Calculated properties

With r²SCAN+rVV10 shifted to the HSE06 gap, we obtain for rhombohedral Cl$_6$HoLiNa$_2$ (R3) a long-wavelength refractive index of 1.68, a clamped-ion dielectric permittivity ε(∞) of 2.81, a n(589 nm) of 1.70, a long-wavelength Δn of 0.002, a birefringence Δn at 589 nm of 0.002 and an Abbe number of 44.

With r²SCAN+rVV10 shifted to the HSE06 gap, we obtain for tetragonal Br$_4$FNp (I4/m) a long-wavelength refractive index of 2.16, a clamped-ion dielectric permittivity ε(∞) of 4.68, a n(589 nm) of 2.63, a long-wavelength Δn of 0.596, a birefringence Δn at 589 nm of 1.249 and a direct optical absorption onset E$_{onset}$ at 1 μm⁻¹ of 1.83 eV.

With r²SCAN shifted to the HSE06 gap, we obtain for NbAsO4 (P-1) a long-wavelength refractive index of 2.17, a clamped-ion dielectric permittivity ε(∞) of 4.72, a n(589 nm) of 2.26, a long-wavelength Δn of 0.136, a birefringence Δn at 589 nm of 0.171 and an Abbe number of 18.

Calculations on triclinic C$_{10}$H$_6$N$_4$O$_5$Zn (P$\bar{1}$) with r²SCAN+rVV10 shifted to the HSE06 gap yield a long-wavelength refractive index of 1.97, a clamped-ion dielectric permittivity ε(∞) of 3.88, a n(589 nm) of 2.10, a long-wavelength Δn of 0.587, a birefringence Δn at 589 nm of 0.717 and a direct optical absorption onset E$_{onset}$ at 1 μm⁻¹ of 2.66 eV.

With r²SCAN+rVV10 shifted to the HSE06 gap, we obtain for C24H24O18Yb2 (P-1) a long-wavelength refractive index of 1.64, a clamped-ion dielectric permittivity ε(∞) of 2.68, a n(589 nm) of 1.66, a long-wavelength Δn of 0.197, a birefringence Δn at 589 nm of 0.212 and an Abbe number of 45.

Calculations on monoclinic CuKMgS$_2$ (P2/c) with r²SCAN shifted to the HSE06 gap yield a long-wavelength refractive index of 2.01, a clamped-ion dielectric permittivity ε(∞) of 4.06, a n(589 nm) of 2.09, a long-wavelength Δn of 0.053, a birefringence Δn at 589 nm of 0.066 and an Abbe number of 18.

Calculations on triclinic C$_{18}$H$_{16}$B$_2$F$_8$N$_4$ (P$\bar{1}$) with r²SCAN+rVV10 shifted to the HSE06 gap yield a long-wavelength refractive index of 1.84, a clamped-ion dielectric permittivity ε(∞) of 3.40, a n(589 nm) of 2.01, a long-wavelength Δn of 0.711, a birefringence Δn at 589 nm of 1.013 and a direct optical absorption onset E$_{onset}$ at 1 μm⁻¹ of 2.86 eV.

Calculations on Li8CeS6 (R-3) with r²SCAN shifted to the HSE06 gap yield a long-wavelength refractive index of 2.17, a clamped-ion dielectric permittivity ε(∞) of 4.69, a n(589 nm) of 2.32, a long-wavelength Δn of 0.033, a birefringence Δn at 589 nm of 0.045 and a direct optical absorption onset E$_{onset}$ at 1 μm⁻¹ of 2.86 eV.